{"compound": "Mg₅Rh₄Hg₂(001) surface", "space_group": "P4/mmm", "method": "r2SCAN meta-GGA", "specific surface energy [J m⁻²]": 0.3}
{"compound": "La4ZnO4TeSe2", "space_group": "I-4m2", "system": "(001) surface, another cut", "method": "r2SCAN meta-GGA", "remark": "may be polar", "specific surface energy [J m⁻²]": 1.7}
{"compound": "MgNi₂₁In₆N₇(213̄1) surface", "space_group": "R3̄", "system": "spin-restricted", "method": "r2SCAN meta-GGA", "specific surface energy [J m⁻²]": 1.3}
{"compound": "Ba₂AuI₃(201) surface", "space_group": "P2₁/m", "method": "r²SCAN+rVV10", "specific surface energy [J m⁻²]": 0.4}
{"compound": "YB₂C(021) surface", "space_group": "Pbam", "method": "r2SCAN meta-GGA", "specific surface energy [J m⁻²]": 1.7}
{"compound": "Pb₅La₂S₈(201̄) surface", "space_group": "C2/m", "method": "r²SCAN+rVV10", "specific surface energy [J m⁻²]": 0.4}
{"compound": "Sr₄Bi₂Te(100) surface", "space_group": "I4̄2d", "method": "r2SCAN meta-GGA", "remark": "may be polar", "specific surface energy [J m⁻²]": 0.7}
{"compound": "TaVO5", "space_group": "P2/c", "system": "(100) surface", "method": "r²SCAN+U+rVV10", "specific surface energy [J m⁻²]": 0.8}
{"compound": "Mg4Co2TiO8", "space_group": "I4/mmm", "system": "(112) surface", "method": "r2SCAN meta-GGA", "specific surface energy [J m⁻²]": 1.9}
{"compound": "Fe3Pt", "space_group": "Pm-3n", "system": "(110) surface", "method": "r2SCAN meta-GGA", "specific surface energy [J m⁻²]": 2.3}
{"compound": "CaIrGe3", "space_group": "Pm-3n", "system": "(110) surface", "method": "r2SCAN meta-GGA", "specific surface energy [J m⁻²]": 1.1}
{"compound": "CdNi₂O₄(211) surface", "space_group": "I4₁/amd", "method": "r2SCAN meta-GGA", "remark": "may be polar", "specific surface energy [J m⁻²]": 1.2}
{"compound": "Ca₉Ge₂S₈(801̄) surface", "space_group": "Cm", "method": "r2SCAN meta-GGA", "remark": "may be polar", "specific surface energy [J m⁻²]": 0.5}
{"compound": "Mo₃GaSi₅(201) surface", "space_group": "C2", "method": "r2SCAN meta-GGA", "specific surface energy [J m⁻²]": 2.1}
{"compound": "SrB₂C₂(001) surface", "space_group": "P4/mbm", "method": "r2SCAN meta-GGA", "specific surface energy [J m⁻²]": 1.2}
{"compound": "LiCuMgSnS₄(110) surface", "space_group": "Pc", "method": "r2SCAN meta-GGA", "specific surface energy [J m⁻²]": 0.4}